DFT results

1. the reaction Ni(PF3)* → Ni* + PF3* on Al/Ni-terminated NiAl(110): RPBE//rev-vdW-DF2 (remark: this method puts whole depositions too far uphill) surface reaction energy ΔE, each adsorbate in its own cell 0.50 eV
2. Mo(110) with half a monolayer of O adsorbed at three-fold hollows in a (2×1) pattern, Cl atom (bonded to 3 Mo of the surface) of the adsorbed product of the step HfCl4 → HfCl3* + Cl*, coverage 0.89 × 10¹⁴ cm⁻²: RPBE ΔSCF on r2SCAN+rVV10 geometries (remark: its lab check passed, but had no case like this; the product may have lower forms) Cl 2p3/2 binding energy (referenced to the Fermi level, calibrated to one measured line) 199.01 eV
3. hcp Co, Cd_Co defect: DFT-PBEsol (remark: the same calculation in RPBE missed its lab check) V_rel 7.7 Å^3, formation energy sensitivity to equibiaxial tensile strain in the (001) plane, ∂E_form/∂ε -165 meV/%, formation energy change per unit tensile strain under [100] uniaxial stress -48 meV/%
4. reaction Ru(cymene)(chd)* → Ru(cyclo[C(CH(CH3)2)CHCHC(CH2)CHCH])(chd)* + H* on Ru(0001) precovered with 5.7 NH per nm², 1.59 nm² cell, chd: 1,3-cyclohexadiene, cymene: p-cymene: optB88-vdW//rev-vdW-DF2 (remark: the same calculation in rev-vdW-DF2 missed its lab check on clean surfaces' barriers; it binds differently on the clean surface) change in transition-state energy from the clean surface, with both energies relative to the gas 0.89 eV
5. β-Si₃N₄(0001) surface terminated with 6.0 NH₂ and 6.0 NH per nm², band of the N-H stretch of NH bonded to two Si (the higher in wavenumber of 2 such; one mode per cell) at the reacting site after the step N-H* + Hf(OMe)4 → N-Hf(OMe)3* + MeOH, slab model with a cell area of 1.5 nm²: r2SCAN+rVV10 (remark: the product may have lower forms) average length of the bonds undergoing the stretching vibration 1.014 Å, interatomic force constant along the bond axis, from the Cartesian Hessian 40.7 eV/Å²
6. one F atom replacing one O atom in amorphous In-Ga-Zn oxide (In:Ga:Zn atomic ratio 1:3:6), O site originally coordinated by Ga (1.87 Å) and three Zn (1.97, 2.05 and 2.05 Å): DFT-HSE06 (remark: a learned potential made the glass; not checked against measurements; one site in one model; the ion has left its site, so it's more like an interstitial near a neutral vacancy; includes a lasting rearrangement of the glass) (+/-) level's depth below the conduction band minimum -0.72 eV
7. α-PbO₂-type (TiO₂)_8 cell with 3 Ti → Ce, one SQS supercell relaxed to zero stress, P1 symmetry: HSE06 on r2SCAN+rVV10 geometries (remark: not checked against measurements; the α-PbO2-type cell is partly reconstructed; the α-PbO2-type cell's phonons weren't tested) computed E_g 3.48 eV
8. 3C-SiC, Ni_Si defect, charge state +2, free-carrier scattering neglected, defect concentration 1 × 10²⁰ cm⁻³: r2SCAN + T-matrix and Boltzmann transport (remark: this method missed its lab check on dopants that give free carriers; the defect's scattering is probably a little low) mean phonon-defect scattering rate at 2 THz (force-constant perturbation only) 0.15 ns⁻¹, mean phonon-defect scattering rate at 3 THz (force-constant perturbation only) 0.80 ns⁻¹, mean phonon-defect scattering rate at 4 THz (force-constant perturbation only) 2.5 ns⁻¹, mean phonon-defect scattering rate at 6 THz (force-constant perturbation only) 11 ns⁻¹, mean phonon-defect scattering rate at 8 THz (force-constant perturbation only) 65 ns⁻¹, mean phonon-defect scattering rate at 12 THz (force-constant perturbation only) 67 ns⁻¹